MnIr2 in Cmmm, +3.6% uniaxial strain along [010], other dimensions held by r2SCAN (remark: doubtful: two programs disagree under PBEsol) → total energy per atom referenced to zero strain 21.18 meV atom⁻¹, uniaxial stress σ (positive in tension) 12.83 GPa
GaIn<sub>4</sub>AsSb<sub>4</sub> in Imm2, No. 44 by HSE06 → calculated energy gap 0.18 eV
Sr<sub>2</sub>Ge<sub>4</sub>Sb<sub>3</sub>As in Cm, No. 8, constrained to the Sr<sub>2</sub>Sn<sub>4</sub>Sb<sub>3</sub>As lattice by PBEsol (remark: without LO-TO splitting) → highest optical phonon frequency at Γ 169 cm-1
ZnSiN<sub>2</sub> in R3m, No. 160, biaxially strained by -0.5% in the (10-10) plane by PET-OMat-S+D3(BJ) (machine-learned potential) → total energy per atom referenced to zero strain 0.564 meV atom⁻¹, direction-averaged in-plane stress σ<sub>ip</sub> (positive for tension) -1.786 GPa
AlSc<sub>2</sub>Y<sub>3</sub>N<sub>6</sub> in Cmmm, No. 65 by B3PW91 → calculated energy gap 1.67 eV
Cd<sub>2</sub>LaCa in Fm-3m, No. 225 by mBEEF → D(E) averaged from about 0.2 eV below to about 0.2 eV above E<sub>F</sub> 0.652 states/eV per atom, average Fermi velocity 5.044 10⁵ m/s
BaAu2SiTe3Se in Cm by HSE06 → m<sub>e</sub>* 0.12 m_0
ScSbNi<sub>2</sub>O<sub>6</sub> in R3, No. 146, biaxially strained by -1% in the (11-20) plane by SevenNet-l3i5 (machine-learned potential) (remark: not the ground state) → cell volume per atom 11.1 Å³ per atom
Zn<sub>4</sub>BeSeTe<sub>4</sub> in Imm2, No. 44 by r2SCAN → lowest optical phonon frequency at Γ (imaginary shown as negative) 47.81 cm-1, average high-frequency dielectric constant 7.433, isotropically averaged refractive index n(λ → ∞) 2.726
monoclinic ordered Nb2CSe0.5S0.5Te in Cm by r2SCAN+D3(BJ) → lattice parameter along the a axis 19.40 Å, cell length b 3.350 Å, lattice parameter c 5.794 Å, volumetric mass density 7.042 g/cm^3, mean distance to the closest neighbouring atom 2.417 Å, β angle of the conventional unit cell 107.4 deg
BaSe<sub>2</sub>S in P-42<sub>1</sub>m, No. 113, ε_[100] = -3%, uniaxial by r2SCAN (remark: without LO-TO splitting) → highest optical phonon frequency at Γ 368 cm-1
GaAuSSe in P6<sub>3</sub>mc, No. 186 by r2SCAN+D3(BJ)-ATM → D(E) averaged from about 0.2 eV below to about 0.2 eV above E<sub>F</sub> 0.655 states/eV per atom